* hexagonal SiO2 (P6222, #180): r2SCAN meta-GGA (remark: doubtful: it includes the strain energy of another functional's geometry) E − E(P1) -43.36 meV/atom